Computed values

compound  space group  system  functional  remark  result
N on O's site in amorphous In-Ga-Zn oxide (In:Ga:Zn = 2:3:1)  -  at an O site originally bonded to Ga at 1.83 Å, Ga at 1.87 Å, In at 2.16 Å  HSE06 (relaxed in HSE06)  a learned potential made the glass; not checked against measurements, and a related check on crystals missed; one site in one model  transition level below conduction band (+1/0) 1.06 eV; transition level below conduction band (0/-1) 1.27 eV; transition level above valence band (+1/-1) 1.41 eV; transition level above valence band (+1/0) 1.52 eV; transition level above valence band (0/-1) 1.30 eV
gaseous PtBr2  -  name: platinum dibromide  PBE0-D3(BJ)//ωB97X-D3(BJ)  the singlet is spin-contaminated, so the true gap is probably about twice this  electronic energy of the singlet relative to the triplet 0.24 eV
an O dangling bond (backed by one Si) near the interface of SiO2 on Si(111)  -  4.2 Å into the amorphous SiO2 from interface 1  HSE  one site in one model; shallow levels aren't counted; the defect moves or rebonds away from this site; a metastable neutral radical may be missing  stable charge across the gap of Si 1 e
methyl-functionalized amorphous SiO₂ (model of SiOCH) with 2.8 Si-CH₃/nm² and 1.4 OH/nm²  -  reaction Ru(tmm)(CO)3 → Ru(tmm)(CO)2* + CO (Ru(tmm)(CO)3 = tricarbonyl(trimethylenemethane)ruthenium) at a full inhibitor layer of butanoic acid (bound by nPrCOOH + OH* → C4H7O2* + H2O; 0.7 per nm²), 1.45 nm² cell  r2SCAN+rVV10  not checked against measurements; one patch of a glass that a learned potential made; the slab may have a lower form  reaction energy (from the separated reactants to the adsorbed products) 0.86 eV; reaction energy (from the separated reactants to the separated products) 1.05 eV
amorphous In-Ga-Zn oxide (In:Ga:Zn = 1:4:1)  -  Ga atom (bonded to 4 O; to 5 O without the defect; 2.12 Å from the defect) at an O vacancy (charge 0; the missing O was bonded to 3 Ga; nearest metals Ga at 1.4 Å, Ga at 1.6 Å, Ga at 2.1 Å, Ga at 2.8 Å and Ga at 3.4 Å)  HSE06 on r2SCAN geometries  such values missed their lab check; a learned potential made the glass  quadrupole coupling C_Q of ⁷¹Ga -23.4 MHz
perovskite CaTiO3 with 2 Ga for Ti and 1 O vacancy in 8 formula units  -  lowest arrangement found, stress-free, space group Pm, pseudocubic axes a ≤ b ≤ c  GGA-PBEsol  the same calculation in r2SCAN+rVV10 missed its lab check; the cell is polar, so this may be a frozen ferroelectric's response  soft-mode frequency along a 103 cm-1; soft-mode frequency along b 121 cm-1; soft-mode frequency along c 68 cm-1; soft-mode share of the ionic permittivity along a 0.12; soft-mode share of the ionic permittivity along b 0.39; soft-mode share of the ionic permittivity along c 0.44
cubic Cu (copper)  Fm3̄m, cubic  interstitial O-O pair, 108-site supercell  PBEsol on rescaled r2SCAN geometries  not checked against measurements  binding energy (of the most stable configuration found, positive if they attract) 0.316 eV
AlN (aluminium nitride)  -  La on the Al site (La_{Al}), neutral, 1e20 defects/cm³, averaged over directions  HSE06 (partly with r2SCAN force constants) + T-matrix and Boltzmann transport  the same calculation in r2SCAN missed its lab check; from a small supercell, whose images affect the defect strongly  lattice thermal conductivity at 300 K (with only the defect's mass change) 132 W/(m K); lattice thermal conductivity at 300 K (with only the defect's force-constant change) 140 W/(m K)
a 6-atom Ni cluster on W(110)  -  lowest form found, unreacted with the surface  RPBE  the same calculation in r2SCAN+rVV10 missed its lab check  binding energy per atom against isolated adatoms (positive if bound) 0.17 eV; energy to detach one atom as an isolated adatom 0.16 eV; energy per atom relative to the bulk metal -0.35 eV; binding energy per atom against free atoms (positive if bound) 4.48 eV; energy to split into adsorbed clusters of 4 and 2 atoms 0.22 eV; energy to split into adsorbed clusters of 3 and 3 atoms 0.23 eV
dmap adsorbed on Ni/Si-terminated NiSi(111) precovered with 10.4 O per nm²  -  1.16 nm² cell, dmap: 1-dimethylamino-2-propoxide  RPBE//rev-vdW-DF2  the same calculation in rev-vdW-DF2 missed its lab check on clean surfaces; the surface itself rearranges; the layer rearranges into a lower form than its reference; the layer has a lower arrangement that the search missed; the search may have missed a lower arrangement of the layer; may include a further rebuilding of the surface  formation energy (against CH4(g), H2O(g), NH3(g) and H2(g)) 4.98 eV; change in adsorption energy from the clean surface (positive if weaker) 0.05 eV
interstitial H atom in the vicinity of the a-HfO₂/a-In₃GaZn₂O₈ interface  -  0.1 Å into the amorphous HfO2 from interface 2, bonded to 1 O at charge +1, bonded to 1 Hf + 1 In at charge -1, Fermi level at the VBM of amorphous In3GaZn2O8, against H2 molecules  HSE  one site in one model; not checked against measurements  formation energy (charge +1) -2.81 eV; formation energy (charge 0) 2.57 eV
hexagonal SiC (carborundum)  P6₃mc, hexagonal  Ge_C substitutional defect at a (0001) double Shockley SF (DSSF) with (6,2) stacking, 4H polytype, Zhdanov numbers counted towards the Si face, charge 0, relative to its cubic site in the bulk  r2SCAN (VASP)  not checked against measurements  site energy (0.9 Å from the fault's middle towards the cation face, in cubic stacking) 0.025 eV; site energy (1.6 Å from the fault's middle towards the anion face, in cubic stacking) 0.024 eV; site energy (3.5 Å from the fault's middle towards the cation face, in cubic stacking) 0.028 eV; site energy (4.1 Å from the fault's middle towards the anion face, in cubic stacking) 0.015 eV; site energy (13.5 Å from the fault's middle towards the cation face, in hexagonal stacking) 0.009 eV
isolated neutral Br–Zr diatomic system  -  lowest electronic state found, positive if the Zr end is positive  scalar-relativistic r2SCAN  -  dipole moment (1.3 Å apart) -0.67 D; dipole moment (1.4 Å apart) 0.09 D; dipole moment (1.5 Å apart) 0.40 D; dipole moment (1.6 Å apart) 0.70 D; dipole moment (1.8 Å apart) 1.01 D; dipole moment (2 Å apart) 1.35 D
baddeleyite-type hafnium(IV) oxide  -  vacant O site (Va_{O}), on the O site with 4 Hf neighbours at a mean 2.20 Å, net spin 1 μB at charge -1 and 2 μB at charge -2  HISS  the spin is unsure; such barriers missed their lab check, and real ones can be far lower  classical capture barrier from the configuration-coordinate curves (electron capture at charge -1) 0.12 eV
amorphous InGaO_x (In/Ga = 1/2)  -  O atom (bonded to 1 In and 2 Ga at 1.86 to 2.10 Å), defect-free, quenched sample 1  r2SCAN with semicore states  such values missed their lab check; a learned potential made the glass  quadrupole coupling C_Q of ¹⁷O 6.28 MHz
the reaction cyclo[CH2CH2CH2CH2CH2]* → cyclo[CH2CH2CH2CH2CH]* + H* on Si-terminated IrSi(011) (axes b < a < c)  -  -  rev-vdW-DF2  this method missed its lab check  activation barrier from the adsorbed reactant 0.94 eV; energy of the transition state relative to the gas-phase reactant 0.44 eV
rhombohedral CaIr₃Si₇  R3̄c, rhombohedral  r2SCAN structure  HSE06 + Boltzmann transport with a constant mean free path  not checked against measurements  transverse orbital magnetoresistance Δρ/ρ (averaged over three axes, with field times mean free path at 100 T nm) 2.2 %; transverse orbital magnetoresistance Δρ/ρ (averaged over three axes, with field times mean free path at 1000 T nm) 48 %; longitudinal orbital magnetoresistance Δρ/ρ (averaged over three axes, with field times mean free path at 100 T nm) 1.0 %; longitudinal orbital magnetoresistance Δρ/ρ (averaged over three axes, with field times mean free path at 1000 T nm) 21 %
gas-phase dissociative electron attachment e⁻ + Ni(dmap) → Ni⁻ + dmap  -  dmap: 1-dimethylamino-2-propoxo  ωB97M-V//ωB97X-D3(BJ)  not checked against measurements; the double hybrid and the other functionals disagree  thermochemical threshold energy at 0 K 2.69 eV
gas-phase dissociative ionization e⁻ + HfMe → Hf⁺ + CH3 + 2 e⁻  -  -  B2GP-PLYP-D3(BJ)//ωB97X-D3(BJ)  not checked against measurements; an atom's spin-orbit lowering may be too small  thermochemical threshold energy at 0 K 9.43 eV
a free-standing (110) film of 8 cation layers cut from polar orthorhombic (Pca21) ZrO2  -  polar axis c, with 1 × (O added as a peroxide) on each face per 37 Å² cell  r2SCAN+rVV10  the same calculation in HSE06 missed its lab check; the k-mesh can miss a band edge  ionisation energy (from the bulk band edge, mean of both faces) 6.63 eV
CHCHCHCCHO adsorbed on the Ir(111) surface  -  -  RPBE//rev-vdW-DF2  the same calculation in rev-vdW-DF2 missed its lab check  formation energy (against CH4(g), H2O(g) and H2(g)) 6.90 eV
the aqueous cleavage of the Si-C bond of Si(OSiH3)(OH)2-CH3 (a cluster model of a low-k organosilicate) by water  -  3 further explicit waters, in pure water, associative path  LC-ωPBE-D3(BJ)/SMD//B3LYP-D4  this method missed its lab check  Gibbs energy of the reactant complex relative to the separated reactants (25 °C) 13.6 kJ/mol; Gibbs energy of the first intermediate relative to the separated reactants (adduct, 25 °C) 106.1 kJ/mol; Gibbs energy of the second transition state relative to the separated reactants (2 H transfers, 25 °C) 108.9 kJ/mol; Gibbs energy of the second intermediate relative to the separated reactants (adduct, 25 °C) 61.7 kJ/mol; Gibbs energy of the third transition state relative to the separated reactants (Si-C breaks and 2 H transfers, 25 °C) 202.6 kJ/mol; Gibbs energy of the product complex relative to the separated reactants (25 °C) -72.1 kJ/mol
single K atom on freestanding 1H-phase MoSe₂ monolayer with both Se atoms removed from each of two neighbouring columns  -  -  HSE06+rVV10 on r2SCAN+rVV10 geometries  the same calculation in r2SCAN+rVV10 missed its lab check  binding energy (at its deepest site, against the free atom, positive if bound) 3.20 eV; energy relative to the free atom (at the transition state for passing through) -1.85 eV; energy relative to an adatom on the pristine sheet (at its deepest site) -1.62 eV; energy relative to an adatom on the pristine sheet (at the transition state for passing through) -0.27 eV
O-site F dopant in amorphous InGaZnO (In/Ga/Zn = 10/1/1)  -  at an O site originally bonded to In at 2.15 Å, In at 2.15 Å, In at 2.21 Å, In at 2.21 Å  r²SCAN  a learned potential made the glass; not checked against measurements; one site in one model  reaction energy of filling the O vacancy (negative if favourable) (from ½F2, charge 0 when empty and +1 when filled, Fermi level at the conduction band minimum) -5.06 eV; reaction energy of filling the O vacancy (negative if favourable) (from ½F2, charge +2 when empty and +1 when filled, Fermi level at the conduction band minimum) -4.96 eV
(0001) face of ruthenium with 25% of its hcp hollows filled by oxygen in a 2×2 superstructure  -  C atom (in C5H5Ru; bonded to H, 2 C and Ru; one of 5 alike) of the adsorbed product of the step RuCp2 → Ru(C5H5)* + C5H5*, coverage 0.99 per nm²  r2SCAN ΔSCF on r2SCAN+rVV10 geometries  its lab check passed, but had no case like this; the product may have lower forms  core-level C 1s binding energy (from the Fermi level, calibrated to one measured line) 284.53 eV
CH₂NH₂(ads) → CHNH₂(ads) + H(ads) on Si-terminated PtSi(011) (axes b < a < c)  -  -  harmonic transition-state theory on rev-vdW-DF2  this method missed its lab check on barriers  log10 of the forward rate constant in s⁻¹ (200 °C) 3.8; log10 of the forward rate constant in s⁻¹ (300 °C) 5.5; log10 of the forward rate constant in s⁻¹ (400 °C) 6.8; log10 of the backward rate constant in s⁻¹ (300 °C, per site at unit coverages) 4.8
gaseous GeF(OH)  -  name: fluoro(hydroxo)germanium  ωB97M-V//ωB97X-D3(BJ)  not checked against measurements  vertical ionization energy 11.15 eV; adiabatic ionization energy 10.59 eV; vertical electron affinity 0.12 eV; adiabatic electron affinity 0.35 eV; anion vertical detachment energy 0.51 eV
CH3CH2CH3 adsorbed on Si-terminated tetragonal MoSi2(112)  -  -  RPBE//rev-vdW-DF2  the same calculation in rev-vdW-DF2 missed its lab check  adsorption energy (negative if bound) 0.16 eV; formation energy (against CH4(g) and H2(g)) 1.76 eV
Cl substituting for one Si atom at a depth of 0.6 Å in Co/Si-terminated CoSi(100)  -  Cl relaxes off the site  rev-vdW-DF2  this method missed its lab check on pure metals; the clean slab may be magnetic  substitution energy (Cl taken from gaseous HCl minus ½ H2, Si returned to solid Si) 1.19 eV
the aqueous reaction HBr + In(OH)2(AsH2)(H2O) → AsH3 + InBr(OH)2(H2O)  -  undissociated molecules at 1 mol/L in pure water, no explicit solvent  r2SCAN-D4/SMD//B3LYP-D4  checked against only a few measurements  Gibbs energy of reaction at 25 °C -61.9 kJ/mol
amorphous Ta2O5 with 4.7 OH per nm²  -  reaction O-H* + MoO2Br2 → O-MoOBr2(OH)*, 1.27 nm² cell  r2SCAN+rVV10  one patch of a glass that a learned potential made; other bonds change too; the slab has a lower form  H-O distance at the transition state (a bond that the reaction forms) 1.12 Å; Mo-O distance at the transition state (a bond that the reaction forms) 1.84 Å; O-H distance at the transition state (a bond that the reaction breaks) 1.28 Å; lower bound on the transition state's imaginary frequency 354 cm-1
adsorbed layer of N atoms on Si-terminated CoSi₂(111)  -  1.12 nm² cell  RPBE//rev-vdW-DF2  not checked against measurements  mean formation energy per adsorbate (0.9 per nm², against N2(g)) 0.96 eV